Q: What does r2SCAN+rVV10 give for orthorhombic BaP<sub>4</sub>Te<sub>2</sub> [Pnma, No. 62] (T = 300 K)?
A: The percentage ratio of third-order to harmonic forces under classical thermal sampling is 17, the percent 4-phonon contribution to τ⁻¹ of heat-carrying phonons is 12 and the wave-like tunneling share of κ<sub>L</sub> in percent is 7.

Q: What does r2SCAN meta-GGA give for tetragonal EuCrO<sub>4</sub> [I4<sub>1</sub>/amd, No. 141] (T = 600 K)?
A: The percentage ratio of third-order to harmonic forces under classical thermal sampling is 22, the percent 4-phonon contribution to τ⁻¹ of heat-carrying phonons is 14 and the wave-like tunneling share of κ<sub>L</sub> in percent is 10.